Simulation summary

CrFeGa2 in P4/mmm, tetragonal (+2.4% uniaxial strain along [110], other dimensions held) was studied in MACE-MPA-0 (machine-learned potential), where its E_strain equals 4.221 meV per atom and its σ (uniaxial, tension positive) equals 4.015 GPa.
Within vdW-DF, SbB3N4 in Pmm2 (remark: doubtful: it includes the strain energy of another functional's geometry) is found to have a formation energy per atom of -0.17 eV per atom.